{"compound": "amorphous In-Ga oxide (In:Ga = 1:5)", "system": "Ga atom (bonded to 5 O at 1.82 to 2.17 Å), defect-free, quenched sample 7", "method": "r2SCAN", "remark": "such values missed their lab check; a learned potential made the glass", "⁷¹Ga NMR quadrupolar coupling parameter C_Q [MHz]": 12.6, "asymmetry parameter of the nuclear quadrupole interaction": 0.41}
{"compound": "amorphous ternary oxide containing gallium and zinc in a mole ratio of 5 to 1", "system": "Ga atom (with a share of the trapped electrons; neighbours O at 1.90, 1.90 and 1.95 Å; nearest metal Ga at 2.56 Å; 1.46 Å from the defect) at an O vacancy with one H 2.9 Å away (charge -1; as H on metal; the missing O was bonded to 3 Ga; the metals nearest to the vacant site are Ga at 1.5 Å, Ga at 1.6 Å, Ga at 2.1 Å, Ga at 3.1 Å and Ga at 3.5 Å)", "method": "LAK on r2SCAN geometries", "remark": "such values missed their lab check; a learned potential made the glass; metals trap two of the electrons", "⁷¹Ga NMR quadrupolar coupling parameter C_Q [MHz]": -15.9, "asymmetry parameter of the nuclear quadrupole interaction": 0.69}